Simulation summary

formula & system & functional & remark & result \\
\hline
Si & Ti substitutional, net spin 0 μB at charge 0 and 1 μB at charge -1 & HISS & such values missed their lab check & relaxation energy (charge 0, from the geometry of charge -1) 0.04 eV; Huang Rhys factor (charge 0, from the geometry of charge -1) 1.4; effective phonon energy (charge 0, along the 0/-1 configuration coordinate) 29 meV; relaxation energy (charge -1, from the geometry of charge 0) 0.04 eV; Huang Rhys factor (charge -1, from the geometry of charge 0) 1.3; effective phonon energy (charge -1, along the 0/-1 configuration coordinate) 29 meV \\
reaction MoO2F2(g) + (CH3)2NNH2(g) → Mo(s) + 2 HCN(g) + 2 H2O(g) + 2 HF(g) & - & rev-vdW-DF2 & this method missed its lab check, putting depositions too far uphill & electronic reaction energy 3.46 eV; reaction free energy with each gas at 1 bar (200 °C) 0.39 eV; reaction free energy with each gas at 1 bar (300 °C) -0.19 eV; reaction free energy with each gas at 1 bar (400 °C) -0.77 eV \\
TiN (100), bare & reaction [C5H7O2]* + WF6 → F* + [C5H7O2]WF5* at a full inhibitor layer of acetylacetone (enol) (bound by Hacac → C5H7O2* + ½ H2; 3.4 per nm²), less one molecule per cell,, 1.78 nm² cell, gas at 10 Pa & transition-state theory on rev-vdW-DF2//r2SCAN+rVV10 & not checked against measurements; from a constrained structure, not a true saddle; its electronic state is in doubt; other bonds change too; the adsorbed precursor is ionized, so this holds only at about one per cell; with estimated vibrations & log10 of the net rate per site in s⁻¹, ignoring competing reactions (250 °C) 0.1; log10 of the net rate per site in s⁻¹, ignoring competing reactions (400 °C) 0.2; log10 of the net rate per site in s⁻¹, ignoring competing reactions (550 °C) 0.2 \\
reaction iPr-amd* → CH3CH(CH3)NC(CH3)NC(CH3)CH3* + H* on Al/Ni-terminated NiAl(110) & iPr-amd: N,N'-diisopropylacetamidinate & RPBE//rev-vdW-DF2 & - & activation barrier from the adsorbed reactant 1.72 eV \\